DFT-r2SCAN run on Si (Fd-3m) with Sb on 3.12% of the Si sites (1.5×10²¹ cm⁻³), periodic array of neutral dopants, at the undoped r2SCAN lattice, no spin-orbit coupling (remark: the same calculation in HSE06 missed its lab check) finished: Fermi level position with respect to the valence band edge (EF − Ev) = 1.105 eV, electron optical effective mass = 0.367 m0, unscreened free-carrier plasma energy = 2.41 eV
ωB97M-V//PBE0-D3(BJ) run on gas-phase reaction Zr(CH3)2Cp2 → Zr(CH3)Cp2 + CH3 (remark: not checked against measurements) finished: enthalpy change for the reaction at 298 K = 261.9 kJ mol⁻¹
DFT-r2SCAN run on antipolar Pbca ZrO2 co-doped with 6.25% La and 6.25% Ga on the cation sublattice and charge-compensated by 3.12% vacancies on the O sublattice, stress-free, Zr28La2Ga2O62 SQS supercell, one configuration (remark: not checked against measurements) finished: shortest pseudocubic lattice parameter = 5.087 Å, intermediate-length cell edge in the pseudocubic setting = 5.150 Å, longest cell edge in the pseudocubic setting = 5.244 Å
PBEsol + a Boltzmann-Landauer line model run on a polycrystalline CsCl-type IrAl interconnect line with a 0.5 nm nonconducting liner, trench twice as deep as wide, 295 K, diffuse walls, grains as long as the conductor is wide (remark: not checked against measurements; some of the line model's inputs missed their lab checks; the grain boundaries' resistance may not be converged) finished: R/L (w_trench = 8 nm) = 12600 Ω/μm, R/L (w_trench = 10 nm) = 6160 Ω/μm, R/L (w_trench = 15 nm) = 1730 Ω/μm, R/L (w_trench = 20 nm) = 720 Ω/μm, R/L (w_trench = 50 nm) = 48.0 Ω/μm
DFT-r2SCAN run on Ce-alloyed polar Pca2₁ HfO2 with Ce on 6.25% of cation sites, film orientation (111), biaxial strain -2%, one Hf30Ce2O64 SQS, switching path: uniform, polar ↔ spacer layer swap (remark: the same calculation in r2SCAN+rVV10 missed its lab check; real films switch at far lower fields) finished: ideal coercive field from the steepest point of the switching energy profile, forward = 11.1 MV/cm, intrinsic Ec from the steepest slope of the path (backward) = 11.1 MV/cm
PBEsol + Boltzmann transport run on bcc Mo(110) slab with one H adsorbate atom per surface supercell, 112 Å² surface supercell (remark: the same calculation in r2SCAN missed its lab check) finished: surface diffuseness 1 − p (0 = fully specular) = 0.185, dρ/d(1/t) per surface in the thick-film limit, averaged over transport directions = 1.90 μΩ cm nm, surface-scattering contribution to the resistivity–thickness product per surface, thick-film limit, current along [001] = 2.05 μΩ cm nm, surface-scattering contribution to the resistivity–thickness product per surface, thick-film limit, current along [1-10] = 1.75 μΩ cm nm, σ_diff per defect = 8.6 Å², Δ(ρt) relative to the clean surface, per defect per nm² = 0.89 μΩ cm nm
PBEsol on r2SCAN+rVV10 geometries run on free-standing (100) slab of nonpolar orthorhombic (Pbcn) HfO2 with 6 cation layers, hkl in the 4.9 × 5.7 × 5.2 Å cell setting, NH-for-O substitution at 1 per 30 Å² on each face (remark: not checked against measurements; sensitive to the arrangement of H) finished: abs(E_vac(top face) − E_vac(bottom face)) = 0.00 eV
HISS run on interstitial H near the interface of Si3N4 on Si(001), 0.3 Å into the Si from interface 2, bonded to 1 N at charge +1, bonded to 1 Si at charge -1, Fermi level at the VBM of Si, against H2 molecules (remark: one site in one model; not checked against measurements) finished: E_form(q = +1) = -0.59 eV, E_form(q = -1) = 0.94 eV
DFT-PBEsol run on W substituting for Cu at the (101)[010] symmetric tilt grain boundary in θ-CuAl2, one solute atom per 0.92 nm² (remark: not checked against measurements; a lower structure of the clean boundary exists) finished: Rice-Wang change in work of separation per solute atom, solute left in its as-cleaved position (negative if embrittling) = 0.57 eV
DFT-r2SCAN run on amorphous In-Ga-Zn oxide (In:Ga:Zn = 3:1:1), O atom (bonded to 1 In and 3 Zn; 2.74 Å from the defect) at an O vacancy (charge 0; the missing O was bonded to 1 In and 3 Zn; nearest metals In at 1.2 Å, Zn at 2.0 Å, Zn at 2.4 Å, Zn at 2.8 Å and Zn at 3.3 Å) (remark: such values missed their lab check; a learned potential made the glass) finished: oxygen-17 quadrupolar coupling C_Q = 1.63 MHz, asymmetry ηQ of the quadrupole coupling tensor = 0.20
scalar-relativistic r2SCAN run on Cu–Hf pair (neutral atoms, isolated), lowest state identified, spin-unrestricted SCF finished: ⟨S²⟩ at 0.35 Å = 3.76, ⟨S²⟩ at 0.4 Å = 3.86, ⟨S²⟩ at 0.45 Å = 3.77, ⟨S²⟩ at 0.5 Å = 3.76, ⟨S²⟩ at 0.6 Å = 8.75, ⟨S²⟩ at 0.7 Å = 8.75
harmonic transition-state theory on r2SCAN+rVV10//rev-vdW-DF2 run on the reaction Rh(CH2CHCH2)2* → Rh(CH2CHCH2)(CH2CHCH)* + H* on Al/Rh-terminated RhAl(110) (remark: the same calculation in rev-vdW-DF2 missed its lab check on barriers) finished: log10(kf/s⁻¹) at 200 °C = 9.3, log10(kf/s⁻¹) at 300 °C = 10.0, log10(kf/s⁻¹) at 400 °C = 10.5, log10(k_rev/s⁻¹) at 300 °C, per site at unit coverages = 4.5
DLPNO-CCSD(T)/CBS//B3LYP-D4 plus ωB97M-V/SMD solvation run on aqueous-phase Si–C bond cleavage by H2O in a Si(CH3)3-CH3 cluster model of low-k organosilicate glass, 3 further explicit waters, in pure water, dissociative path (remark: this method missed its lab check; no saddle was found, so a constrained structure stands in for it) finished: ΔG(TS2, Si–O formation + H transfer) vs. separated reactants at 25 °C = 225.4 kJ mol⁻¹
HSE06 on r2SCAN geometries run on amorphous InGaZnO4 quenched at 3 K/ps, In atom (bonded to 5 O; to 6 O without the defect; 2.48 Å from the defect) at an O vacancy (charge +2; the missing O was bonded to 2 In and 1 Ga; nearest metals In at 2.5 Å, In at 2.6 Å, Ga at 2.6 Å, Ga at 3.2 Å and Zn at 3.2 Å) (remark: such values missed their lab check, which had only other elements; a learned potential made the glass) finished: C_Q (e²qQ/h) of ¹¹⁵In = -273 MHz
r2SCAN+rVV10 run on Ge(110) slab with H atoms on the remaining surface sites, band of the rock of SiH3 bonded to Ge (2 modes per cell) at the reacting site before the step SiH3* → SiH* + H2(g) (at two bonded surface atoms (Ge-SiH3 and Ge-H)), supercell cross-section 1.4 nm² finished: intensity-weighted average harmonic wavenumber = 496 cm-1, harmonic frequency with H replaced by D = 370 cm-1
rev-vdW-DF2 run on solid Mo(C11H19N2)3(NMe2) (C11H19N2 has SMILES CC(C)(C)c1cc(C(C)(C)C)[n-]n1), molecular solid, space group P-1, 2 f.u. per primitive cell, ordered approximation to the disordered crystal (remark: this method missed its lab check on differences between like compounds; this functional's sublimation energies depend on the pseudopotentials) finished: electronic energy change on sublimation (no vibrational terms) = 167.5 kJ mol⁻¹, ΔH_subl at 298 K (est., static energy less 2RT) = 162.6 kJ mol⁻¹, E(unrelaxed isolated molecule) − E(crystal per molecule) = 179.3 kJ mol⁻¹, molecular relaxation energy (gas-phase minimum minus isolated molecule at its crystal geometry) = -11.8 kJ mol⁻¹